First-principles data

crystal & symmetry & case & method & remark & result \\
\hline
freestanding ZrO2 membrane with (100) faces and 6 cation layers, derived from the polar oIII polymorph (Pca2_1) & - & polar axis c, 1×2 cell, bare, doped with 1 N for O and 1 F for O per 51 Å² cell, dopants in the middle layers & one-shot HSE06 on r2SCAN+rVV10 orbitals and geometries & not checked against measurements; the doped film is only metastable & solution energy (taking up HF and NH3 and giving off H2O) 1.822 eV per N \\
diffusion of the pair of substitutional Cl and a vacancy on Al sites along the Σ3 (112)[1-10] symmetric tilt grain boundary in CsCl-type RhAl & - & - & RPBE & not checked against measurements & segregation energy from the same defect in bulk RhAl (negative if bound) -1.06 eV \\
zinc-blende GaAs & F-43m & interstitial Fe, charge +1, spin 3/2, about C3v symmetry, nucleus: Ga with 4 As at 2.45 to 2.47 Å, 4.75 Å from the atom with the most spin, mean of 3 alike & DD-PBE0 on HSE06 geometries & - & net spin on the atom (in its Voronoi cell) 0.007 electrons \\
free-standing Hf0.5Zr0.5O2 slab (parent phase: tetragonal P42/nmc, orientation: (101), cation layers: 6) & - & indexed on a 3.6 × 3.6 × 5.2 Å cell, Hf and Zr in alternate planes, bare, doped with 2 Lu for Hf and 1 O vacancy per 45 Å² cell, dopants in the second cation layer & LDA on r2SCAN+rVV10 geometries & not checked against measurements & solution energy (taking up bixbyite Lu2O3 and giving off monoclinic HfO2) -0.599 eV per Lu; change on doping in the vacuum-level step (face near the dopants minus far face) -0.95 eV \\
Al1 F3 & - & recoil event initiated on the fluorine sublattice, α-AlF3 structure, bonded to 2 Al, 176-atom cell at 0 K, kicked about 3° off the line of one of its bonds, away from that neighbour, 29° from pointing at a bonded neighbour, 57° from the c axis, on a line that passes 0.8 Å from the F atom 5.0 Å ahead, one trajectory after a recoil of 39.1 eV & HSE06 on r2SCAN geometries & not checked against measurements & energy stored in the relaxed damage 5.36 eV \\
a-In–Ga–Zn–O with cation ratio In:Ga:Zn = 2:3:1 & - & O atom (bonded to 3 In and 1 Zn at 2.01 to 2.26 Å), defect-free, quenched sample 3 & r2SCAN with semicore states & such values missed their lab check; a learned potential made the glass & quadrupole coupling C_Q of ¹⁷O -1.76 MHz \\
reconstructed F/NH-containing amorphous Si3N4 with 6.9 nm⁻² of adsorbed HF & - & 1.16 nm² cell & r2SCAN+rVV10 & a rebuilt layer, which a real surface needn't reach; from a provisional projection; one patch of a glass that a learned potential made & mean H-N ICOHP (added H bonded to 1 N) -8.88 eV; mean H-N bond order ICOBI (added H bonded to 1 N) 0.84 \\
cubic Al1 Os1 & Pm-3m & vacancy-assisted Ir migration, on Al's site, paired with a vacancy of Al & PBEsol on r2SCAN geometries & the same calculation in r2SCAN missed its lab check; an upper bound & activation energy of diffusion at a fixed vacancy concentration 3.49 eV \\
substitutional Mg on the W site in amorphous W64B20N16 & - & mean over sites & DFT-r2SCAN & not checked against measurements; a learned potential made the glass; only 2 sites gave a value; sites were chosen for an easy hop of the host's atom & binding energy to a neighbouring W vacancy (positive if they attract) 0.56 eV \\
reactant-side complex (gas-phase protolysis, W(NH2)Cl4 + NH3 → W(NH2)2Cl3 + HCl) & - & doublet & PW6B95-D3(BJ)//ωB97X-D3(BJ) & not checked against measurements; strong spin-orbit coupling is left out & enthalpy at 298 K relative to the separated reactants -99.2 kJ/mol \\
clean Si(001)-2×1 & - & band of the Si-Cl stretch of Cl bonded to Si (one mode per cell) at the reacting site after the step SiH3Cl(g) → SiH2Cl* + H* (at the two atoms of one dimer (bare Si and bare Ge)), 2.4 nm² cell & rev-vdW-DF2 & the product may have lower forms & mean length of the stretching bonds 2.090 Å \\
Cu at the Σ9 symmetric tilt boundary with GB plane (114) and tilt axis [1-10] in bcc W & - & one solute atom per 0.85 nm² & RPBE & only its sign in r2SCAN was checked against measurements & Rice-Wang change in the work of separation per solute atom (negative if embrittling) (solute left where the cleavage finds it) -1.03 eV \\
sinoite (Si2N2O) & - & substitutional Cr impurity at the Si site, charge 0, spin 1, about C1 symmetry, nucleus: N with 2 Si at 1.71 to 1.72 Å and 1 Cr at 1.82 Å, 1.82 Å from the atom with the most spin & r2SCAN on HSE06 geometries & - & quadrupole coupling eQVzz/h of ¹⁴N -1.32 MHz; net spin on the atom (in its Voronoi cell) 0.004 electrons \\
2H-MoS2 & P63/mmc & F on S's site next to Ta on Mo's site, 2H polytype, at the measured lattice, charge 0, atom: S with 2 Mo at 2.41 to 2.42 Å and 1 Ta at 2.43 Å, 2.4 Å from the defect & PBEsol ΔSCF on r2SCAN geometries & such values missed their lab check, which had only other elements & core-level S 2p binding-energy shift (relative to the perfect crystal) -0.20 eV \\
amorphous Ga-Zn oxide (Ga:Zn = 1:1) & - & O atom (bonded to 3 Ga and 1 Zn; to 2 Ga and 1 Zn without the defect; 2.62 Å from the defect) at interstitial H (charge -1; as H on metal; nearest metals Ga at 1.6 Å, Zn at 2.2 Å, Ga at 2.5 Å, Zn at 2.9 Å and Zn at 3.0 Å) & HSE06 on r2SCAN geometries & such values missed their lab check; a learned potential made the glass; usually not the lowest form at this charge & quadrupole coupling C_Q of ¹⁷O 2.70 MHz \\
ordered Hf0.5Zr0.5O2 & Pc & substitutional Al impurity at the Hf site adjacent to a substitutional F impurity at the O site, polar orthorhombic phase, Hf and Zr in alternate (001) planes, charge -1, spin 1/2, on the O site with 2 Hf and 1 Zr at a mean 2.11 Å, about C1 symmetry, nucleus: Hf with 7 O at 2.06 to 2.33 Å, 3.26 Å from the atom with the most spin & DFT-HSE06 & hardly checked against measurements for such a metal; the isotropic part lacks core polarization & isotropic ¹⁷⁷Hf hyperfine coupling a -9.84 MHz; axial ¹⁷⁷Hf hyperfine coupling b (A∥ = a + 2b) 2.07 MHz \\
adsorbed ZrCl4 on the Al-terminated ZrAl3(110) slab in the D0₂₃ structure & - & - & r2SCAN+rVV10//rev-vdW-DF2 & the same calculation in rev-vdW-DF2 missed its lab check & adsorption energy (negative if bound) -2.60 eV; formation energy (against Zr(s), HCl(g) and H2(g)) -8.43 eV \\
a-In–Ga–Zn–O with cation ratio In:Ga:Zn = 5:1:3 & - & O atom (neighbours In at 2.06 Å (which has 4 O), In at 2.21 Å (6 O), In at 2.24 Å (5 O), In at 2.25 Å (6 O); 2.52 Å from the defect) at an O vacancy (charge +2; the missing O was bonded to 3 In and 1 Zn; nearest metals Zn at 2.2 Å, In at 2.4 Å, In at 2.5 Å, In at 2.6 Å and In at 3.0 Å) & LAK with a full core hole on r2SCAN geometries & such values missed their lab check; a learned potential made the glass & shift of the onset of the O K-edge absorption (relative to the same atom without the defect) -0.13 eV; shift of the centroid of the O K-edge absorption (relative to the same atom without the defect) 0.17 eV \\
zinc-blende Si0.5Ge0.5 & - & interstitial W, an ordered alloy, charge +1, spin 1/2, about C3v symmetry, nucleus: Si with 4 Ge at 2.40 to 2.43 Å and 1 W at 2.52 Å, 2.52 Å from the atom with the most spin & PBEsol on HSE06 geometries & sensitive to the k-mesh & net spin on the atom (in its Voronoi cell) 0.023 electrons \\
monoclinic Ga2O3 & - & substitutional Li impurity at the Ga site adjacent to a substitutional Si impurity at the Ga site, charge +1, at a 4-fold site of Ga, C1 symmetry, local vibrational mode: the 3rd highest of 3, mainly a stretch of O-Si & RPBE at r2SCAN's lattice & its lab check passed, but had no case like this; may lie within the host's longitudinal optical band & harmonic wavenumber 821 cm-1 \\
gas-phase protonolysis Al(CH3CH(CH3)O)(CH3)2 + CH3OH → Al(CH3CH(CH3)O)(CH3O)(CH3) + CH4 & - & - & r2SCAN-D4//ωB97X-D3(BJ) & - & reaction enthalpy at 298 K -141.4 kJ/mol \\
the transition state of the gas-phase oxidative addition MoHCp(CO)2 + CH3CH2I → MoH(C2H5)CpI(CO)2 & - & singlet path & ωB97X-D3(BJ) & - & C-I distance (breaking bond) 2.63 Å; C-I Mayer bond order (breaking bond) 0.51; Mo-C distance (forming bond) 3.00 Å; Mo-C Mayer bond order (forming bond) 0.34; Mo-I distance (forming bond) 2.79 Å; Mo-I Mayer bond order (forming bond) 0.70 \\
subsurface H interstitial in NiSi(010) (Ni/Si termination) & - & axes b < a < c, the most weakly bound atom of an adsorbed layer of 10.4 H atoms/nm² (6 per cell), with the others left on the surface, most stable site up to 2.15 Å deep & rev-vdW-DF2 & - & vibrational frequency of H in the fixed host (lowest of three modes) 646 cm⁻¹; vibrational frequency of H in the fixed host (middle of three modes) 1017 cm⁻¹; vibrational frequency of H in the fixed host (highest of three modes) 1186 cm⁻¹ \\
a-InZnO (In:Zn = 2:1) & - & O atom (of those within 4 Å) whose 1s level changes most at interstitial H (charge -1) & HSE06 on r2SCAN geometries & such values missed their lab check; a learned potential made the glass; some sites may ionize in a larger cell; some sites aren't minima in HSE06; some sites include a lasting rearrangement of the glass; most sites probably have a lower form & size of the quadrupole coupling C_Q of ¹⁷O (mean over 33 sites) 3.59 MHz; size of the quadrupole coupling C_Q of ¹⁷O (lowest of 33 sites) 1.21 MHz; size of the quadrupole coupling C_Q of ¹⁷O (highest of 33 sites) 5.91 MHz; scatter (1σ) of the size of the quadrupole coupling C_Q of ¹⁷O (over 33 sites) 1.28 MHz; size of the quadrupole coupling C_Q of ¹⁷O (mean over the 4 sites where it's bonded to 2 In and 1 Zn) 4.91 MHz; size of the quadrupole coupling C_Q of ¹⁷O (mean over the 4 sites where it's bonded to 2 In and 2 Zn) 3.48 MHz \\